Computed values

Crystal  Symmetry  Functional  Remark  Enthalpy of formation [eV/atom]
YTa3N6  P21/m  WC  doubtful: it includes the strain energy of another functional's geometry  -1.3